Zr4AsN3 (space group P63/mmc) was studied in r²SCAN, where its formation energy from the elements equals -1.70 eV atom⁻¹. K$_{2}$AuHgC$_{8}$ (space group P$\bar{6}$m2, no. 187) was studied in r²SCAN, where its formation energy from the elements equals -0.14 eV atom⁻¹. Within r2SCAN+rVV10, 1T-ZrS2 (space group P-3m1) is found to have a formation energy from the elements of -1.80 eV atom⁻¹. When ZrS2 (P-3m1) is measured, the formation enthalpy is -135.3 kcal/mol (298 K). Ca17CuMo5ReO36 (space group P1) was studied in r²SCAN, where its formation energy from the elements equals -2.83 eV atom⁻¹. SmZnAsO (space group R$\bar{3}$m, no. 166) was studied in r²SCAN, where its formation energy from the elements equals -2.02 eV atom⁻¹. Within r²SCAN, Ca4Ni3O10 (space group Pbca) is found to have a formation energy from the elements of -2.05 eV atom⁻¹. LiCuO$_{2}$ (space group P2$_{1}$/c, no. 14) was studied in r2SCAN+U, where its formation energy from the elements equals -1.24 eV atom⁻¹. Within r²SCAN, HfV$_{2}$N$_{3}$ (space group P2/c, no. 13) is found to have a formation energy from the elements of -1.46 eV atom⁻¹. TlSrBiTeO$_{6}$ (space group F$\bar{4}$3m, no. 216) was studied in r2SCAN+rVV10, where its formation energy from the elements equals -1.62 eV atom⁻¹. Within r²SCAN, ErPt5Ga2 (space group I4/mmm) is found to have a formation energy from the elements of -0.92 eV atom⁻¹. WGe2 (space group C2/m) was studied in r²SCAN, where its formation energy from the elements equals 0.24 eV atom⁻¹. Within r²SCAN, Fe$_{4}$As$_{5}$Te$_{3}$ (space group P1, no. 1) is found to have a formation energy from the elements of -0.10 eV atom⁻¹. Within r²SCAN, ScTi$_{8}$O$_{6}$ (space group P2/c, no. 13) is found to have a formation energy from the elements of -2.37 eV atom⁻¹. Within HSE06+D3, LuAlTe$_{3}$ (space group Pnnm, no. 58) is found to have a formation energy from the elements of -1.00 eV atom⁻¹. Within r²SCAN, RbHf$_{5}$N$_{6}$ (space group P$\bar{3}$m1, no. 164) is found to have a formation energy from the elements of -1.71 eV atom⁻¹. Within r²SCAN, Sr$_{4}$Ca$_{6}$(O$_{2}$)(PO$_{4}$)$_{6}$ (space group P3, no. 143) is found to have a formation energy from the elements of -3.08 eV atom⁻¹. Within r2SCAN+rVV10, RaAc$_{11}$Sb$_{4}$Te$_{8}$ (space group P$\bar{3}$m1, no. 164) is found to have a formation energy from the elements of -1.72 eV atom⁻¹. ScPdSn (space group F-43m) was studied in LDA, where its formation energy from the elements equals -0.88 eV atom⁻¹. CsTmCdTe$_{3}$ (space group Cmcm, no. 63) was studied in r2SCAN+rVV10, where its formation energy from the elements equals -1.28 eV atom⁻¹. Within r2SCAN+rVV10, PbBe$_{4}$Hf$_{4}$Te$_{4}$ (space group C2/m, no. 12) is found to have a formation energy from the elements of -0.51 eV atom⁻¹. Within PBEsol, sinoite (Si$_{2}$ON$_{2}$) is found to have a formation energy from the elements of -1.73 eV atom⁻¹. Experimentally, it has a formation enthalpy of -925 kJ/mol (sinoite, 298.15 K). Ca5Ir2ICl (space group I4/mcm) was studied in PBEsol, where its formation energy from the elements equals -0.85 eV atom⁻¹. Within r²SCAN, Nd$_{5}$Er$_{9}$Pt$_{6}$ (space group Cm, no. 8) is found to have a formation energy from the elements of -0.90 eV atom⁻¹. Within r2SCAN+rVV10, Sr3TeSe2 (space group Immm) is found to have a formation energy from the elements of -2.25 eV atom⁻¹. Be$_{2}$Cl$_{3}$F (space group I4$_{1}$/acd, no. 142) was studied in PBEsol, where its formation energy from the elements equals -1.92 eV atom⁻¹. Within r2SCAN+rVV10, Sr$_{2}$PtBi (space group Fm$\bar{3}$m, no. 225) is found to have a formation energy from the elements of -0.75 eV atom⁻¹. ThSiC2 (space group I-42d) was studied in r²SCAN, where its formation energy from the elements equals -0.13 eV atom⁻¹. 2H-VTe$_{2}$ (space group P6$_{3}$/mmc, no. 194) was studied in r2SCAN+rVV10, where its formation energy from the elements equals -0.41 eV atom⁻¹. Within vdW-DF-cx, BSe (space group R3m) is found to have a formation energy from the elements of -0.16 eV atom⁻¹. Zr$_{3}$Be$_{4}$Bi$_{2}$ (space group P$\bar{3}$m1, no. 164) was studied in r2SCAN+rVV10, where its formation energy from the elements equals -0.17 eV atom⁻¹. Pd$_{12}$P$_{11}$S$_{13}$ (space group P1, no. 1) was studied in r²SCAN, where its formation energy from the elements equals -0.47 eV atom⁻¹. Within r²SCAN, Ti$_{2}$Au$_{2}$C (space group P$\bar{3}$m1, no. 164) is found to have a formation energy from the elements of -0.64 eV atom⁻¹.